First-principles data

HSE06 gives the O<sub>i</sub>-O<sub>i</sub> associate in alpha-quartz SiO<sub>2</sub> (space group P3<sub>2</sub>21) (charge +1, spin 1/2, about C2 symmetry, nucleus: Si with 4 O at 1.59 to 1.64 Å, 2.83 Å from the atom with the most spin, mean of 2 alike) (remark: the isotropic part lacks core polarization) a ²⁹Si Fermi contact term of -0.78 MHz and an anisotropic ²⁹Si hyperfine constant b (A∥ = a + 2b) of -0.60 MHz.

HSE06 gives interstitial Li in wurtzite ZnO (space group P63mc) (in its lowest form at each charge) (remark: not checked against measurements) a ΔV<sub>rel</sub> (q = +1, E<sub>F</sub> = E<sub>V</sub>) of 6.1 Å3, a V<sub>rel</sub> (q = +1, E<sub>F</sub> = CBM) of 8.7 Å3, a strain derivative of the defect formation energy, dE_f/dε, for biaxial tension in the (001) plane, q = +1, E<sub>F</sub> at the VBM of -70 meV/% and a linear coefficient of E<sub>f</sub>(ε) for uniaxial stress in the [100] direction, ε > 0 in tension, charge state +1, ε<sub>F</sub> at the VBM of -20 meV/%.

rev-vdW-DF2 gives the reaction CHC* → C2* + H* on Si-terminated ZrSi2(021) (axes c < a < b) (remark: not checked against measurements) a reaction energy with each species adsorbed separately of -0.05 eV.

RPBE on rescaled r²SCAN geometries gives a self-supporting film (orientation (100), thickness 1.07 nm) of Cu (space group Fm-3m) (6 atomic layers, with 7.8 F atoms/nm² adsorbed in an ordered layer on the top face, 300 K, current along [001]) (remark: not checked against measurements) a width-normalised Sharvin conductance G<sub>Sh</sub>/W of 8.07 G₀/nm, a ballistic conductance per unit cross-sectional area of 0.568 ×10¹⁵ S/m², a (G<sub>bal</sub>/A)/(G<sub>bal</sub>/A)_bulk of 0.540, a fraction of bulk conductivity at the same constant scattering time of 0.390 and a ballistic conductance ratio G/G<sub>clean</sub> (same crystallographic direction) of 0.578.